DFT results

Calculations on C10H10O4S2 [P-1] with r²SCAN+rVV10 yield an n-type DOS effective mass of 2.5 mₑ, a conduction-band effective DOS at 300 K of 1e+20 cm^-3, an energy distance from the lowest conduction band to the next of 0.29 eV, a hole effective mass of 1.7 mₑ, a m*_DOS,h of 2.3 mₑ and a NV (300 K) of 9e+19 cm^-3.

Calculations on Na2FeCl4 [Pbam] with r²SCAN+U yield an n-type DOS effective mass of 26 mₑ, a conduction-band effective DOS at 300 K of 3.3e+21 cm^-3, a separation between the lowest conduction band and the next one of the same spin of 0.00 eV, a hole effective mass of 18 mₑ, a m*_DOS,h of 16 mₑ and a NV (300 K) of 1.6e+21 cm^-3.

With r²SCAN+rVV10, we obtain for cupric thiocyanate [P-1] an n-type DOS effective mass of 17 mₑ, a conduction-band effective DOS at 300 K of 1.8e+21 cm^-3, a separation between the lowest conduction band and the next one of the same spin of 2.72 eV, a hole effective mass of 2.1 mₑ, a m*_DOS,h of 3.5 mₑ and a NV (300 K) of 1.7e+20 cm^-3.

With r²SCAN+rVV10, we obtain for PuH2Cl [R-3m] an n-type DOS effective mass of 34 mₑ, a conduction-band effective DOS at 300 K of 4.9e+21 cm^-3, a separation between the lowest conduction band and the next one of the same spin of 0.01 eV, a hole effective mass of 9.5 mₑ, a m*_DOS,h of 15 mₑ and a NV (300 K) of 1.4e+21 cm^-3.

With r²SCAN+rVV10, we obtain for 2,3-dihydroxybutanedioic acid [P21] an n-type DOS effective mass of 21 mₑ, a conduction-band effective DOS at 300 K of 2.4e+21 cm^-3, an energy distance from the lowest conduction band to the next of 0.00 eV, a hole effective mass of 4.4 mₑ, a m*_DOS,h of 5.8 mₑ and a NV (300 K) of 3.5e+20 cm^-3.

With DFT-r2SCAN, we obtain for BiCrO4F [C2/m] an n-type DOS effective mass of 3.1 mₑ, a conduction-band effective DOS at 300 K of 1.4e+20 cm^-3, an energy distance from the lowest conduction band to the next of 0.38 eV, a hole effective mass of 2.6 mₑ, a m*_DOS,h of 4.6 mₑ and a NV (300 K) of 2.5e+20 cm^-3.

With DFT-r2SCAN, we obtain for Li3Ca2TaSe6 [C2/m] an n-type DOS effective mass of 1.5 mₑ, a conduction-band effective DOS at 300 K of 4.7e+19 cm^-3, an energy distance from the lowest conduction band to the next of 0.16 eV, a hole effective mass of 0.69 mₑ, a m*_DOS,h of 1.9 mₑ and a NV (300 K) of 6.7e+19 cm^-3.

With r²SCAN+rVV10, we obtain for C12H19NOZn [P-1] an n-type DOS effective mass of 8.2 mₑ, a conduction-band effective DOS at 300 K of 5.9e+20 cm^-3, an energy distance from the lowest conduction band to the next of 0.13 eV, a hole effective mass of 5.3 mₑ, a m*_DOS,h of 5.0 mₑ and a NV (300 K) of 2.8e+20 cm^-3.